Calculated properties

Task: estimate the ωB97X-D3(BJ) result for gas-phase ligand exchange between ZrF4 and Al(N(CH3)2)3 to form Zr(N(CH3)2)F3 and Al(N(CH3)2)2F.
Answer: new Zr–N bond length in the first product 2.00 Å, Zr–N Mayer bond order in the first product (new bond) 0.99, q_Hirshfeld(Zr) in product 1 0.91 e, r_Al–F (new bond in product 2) 1.66 Å, Mayer bond index for the Al-F bond formed in the second product 1.05 and Hirshfeld charge of the aluminum atom in the second product 0.64 e